With r2SCAN meta-GGA, we obtain for a neutral vacancy on the aluminum sublattice in Ni13Pd2Al4Si in P4/m a ΔM_tot per vacancy of 1.65 μB.
Calculations on a neutral vacancy on the oxygen sublattice in K5ErMo4O16 in C2/c with r2SCAN meta-GGA (remark: 4f moments left out) yield a ΔM_tot per vacancy of 0.00 μB.
Calculations on a neutral B vacancy in TiSi6(BH4)4F24 in C2 with r2SCAN+rVV10 yield a ΔM_tot per vacancy of 1 μB.
With r2SCAN meta-GGA, we obtain for a neutral vacancy on the carbon sublattice in W3ReC4 in P-6m2 a ΔM_tot per vacancy of 0.00 μB.